Calculated properties

r2SCAN predicts that the (0001) surface of Ca2Pd6Sn (P-3m1) (17.9 Å film) has a surface formation energy of 1.00 J/m^2.

HSE06 gives a neutral Vac_Te center (site 1 of 7) in ordered W0.25Mo0.75S0.25Te1.75 (No. 8) (calculated in a cell of 24 atoms) a calculated widest DOS gap near the Fermi level E_F of 0.551 eV and a calculated HOMO-LUMO energy gap ΔE_HL of 0.551 eV.

PBEsol gives the In2AgAu6 (100) surface (No. 136) (17.8 Å thin film) a vacuum work function of 4.57 eV.

HISS predicts that the (010) surface of Bi3AsSe2 (C2/c) (6.9 Å film) has a vacuum work function of 4.32 eV.

HSE06 predicts that the Cu2Ag7 (0001) surface (No. 148) (13.6 Å thin film) has a vacuum work function of 4.37 eV.

PET-OMAD-S (machine-learned potential) gives Hg2MgSSe2 (No. 36) (remark: without LO-TO splitting) a highest-frequency Γ mode without LO–TO splitting of 344 cm-1.

r2SCAN predicts that Ga2BaO4 (No. 182) has an average electron effective mass of 0.38 m_e.

rev-vdW-DF2 gives ordered Hf0.5Zr0.5SeTe (No. 8) an atomic volume of 27.7 Å³ per atom.

optB86b-vdW predicts that Pd3NiCo2Ti6 (No. 65) (remark: doubtful: it includes the strain energy of another functional's geometry) has a formation energy per atom of -0.46 eV per atom.

PBEsol predicts that a neutral Ni_Ag center in Al5AgNi4 (No. 123) (40-site supercell, all Δμ = 0 relative to the elemental phases) has a defect formation enthalpy ΔH_f of -0.64 eV.

r2SCAN gives a neutral Y_Na center (site 2 of 2) in YNa2KCl6 (No. 146) (calculated in a cell of 30 atoms) an average outward displacement of the defect's nearest neighbors of -0.090 Å and a greatest distance moved by any host atom of 0.194 Å.

PBEsol predicts that Zr2TaAu2 (I4/mmm) has an atomic volume of 18.9 Å³ per atom.

PBEsol+D3 predicts that a neutral Sb vacancy (next to 1 Ga and 3 In) in In4GaAl3Sb8 (R3m) (32-atom cell, from the pure elements) (remark: doubtful: it includes the strain energy of another functional's geometry) has a defect formation enthalpy ΔH_f of 2.40 eV.

PBEsol predicts that the PbGe2F6 (010) surface (No. 12) (6.9 Å thin film) (remark: doubtful: the cells may differ in a second way, such as a distortion that only some of them made, so their differences needn't come from the stated change) has a calculated band gap of 4.48 eV.

SCAN+rVV10 predicts that a Nb_Ga center (site 2 of 2) in beta-Ga2Se3 (No. 9) (1 out of 12) has a net spin magnetization integrated over the cell of 2 μ_B and a largest single-site spin moment (m_max) of 1.334 μ_B.

r2SCAN gives AlTiN2 (No. 166) a formation energy per atom of -1.62 eV per atom.